Fe(111)/BAs(111)B, fit 2
functional: r²SCAN+rVV10
minimum distance across the interface d<sub>min</sub>: 1.96 angstrom
interface dipole potential step ΔV: -1.25 eV

C2/m TiO(001) on Fm-3m Ar(110)
functional: r²SCAN+rVV10
minimum distance across the interface d<sub>min</sub>: 2.81 angstrom
interface dipole potential step ΔV: 0.582 eV

MoP(10-10)/AlGaN<sub>2</sub>(010) [wurtzite (10-10)]
functional: r²SCAN+rVV10
minimum distance across the interface d<sub>min</sub>: 1.80 angstrom
interface dipole potential step ΔV: 1.82 eV

Cu<sub>3</sub>Sn(001)/SrZn<sub>2</sub>P<sub>2</sub>(10-11)
functional: r²SCAN+rVV10
minimum distance across the interface d<sub>min</sub>: 2.49 angstrom
interface dipole potential step ΔV: 0.863 eV

TbZn(110)/AlGaN<sub>2</sub>(100) [wurtzite (11-20)]
functional: r²SCAN+rVV10
minimum distance across the interface d<sub>min</sub>: 2.17 angstrom
interface dipole potential step ΔV: -0.850 eV

Fm-3m Ir(111) on Fm-3m CdO(100)
functional: r²SCAN+rVV10
minimum distance across the interface d<sub>min</sub>: 2.24 angstrom
interface dipole potential step ΔV: 1.58 eV

PrCd(110)/AlN(11-20)
functional: r²SCAN+rVV10
minimum distance across the interface d<sub>min</sub>: 2.45 angstrom
interface dipole potential step ΔV: -0.351 eV

Bi(01-12)/BiF<sub>3</sub>(010), fit 2
functional: r²SCAN+rVV10
minimum distance across the interface d<sub>min</sub>: 3.10 angstrom
interface dipole potential step ΔV: -0.561 eV

In(101)/rhombohedral GeTe(11-20)
functional: r²SCAN+rVV10
minimum distance across the interface d<sub>min</sub>: 2.74 angstrom
interface dipole potential step ΔV: -0.634 eV

PdAs<sub>2</sub>(110)/In<sub>2</sub>O<sub>3</sub>(110)
functional: r²SCAN+rVV10
minimum distance across the interface d<sub>min</sub>: 1.76 angstrom
interface dipole potential step ΔV: 0.445 eV

Fe(110)/BeTe(110)
functional: r²SCAN+rVV10
minimum distance across the interface d<sub>min</sub>: 2.32 angstrom
interface dipole potential step ΔV: 0.847 eV

Fm-3m Au(100) on Cmc21 Ag2GeS3(110)
functional: r²SCAN+rVV10
minimum distance across the interface d<sub>min</sub>: 2.41 angstrom
interface dipole potential step ΔV: -0.311 eV

P-3m1 Ti2O(0001) on Fm-3m MgS(100)
functional: r²SCAN+rVV10
minimum distance across the interface d<sub>min</sub>: 2.61 angstrom
interface dipole potential step ΔV: 2.51 eV

Mo<sub>2</sub>N(001)/monoclinic Ga<sub>2</sub>O<sub>3</sub>(100)
functional: r²SCAN+rVV10
minimum distance across the interface d<sub>min</sub>: 2.13 angstrom
interface dipole potential step ΔV: -0.124 eV

HoTl(111)/InF<sub>3</sub>(0001)
functional: r²SCAN+rVV10
minimum distance across the interface d<sub>min</sub>: 2.12 angstrom
interface dipole potential step ΔV: -1.98 eV

TiN(100)/RbCaF<sub>3</sub>(100)
functional: r²SCAN+rVV10
minimum distance across the interface d<sub>min</sub>: 2.33 angstrom
interface dipole potential step ΔV: 2.18 eV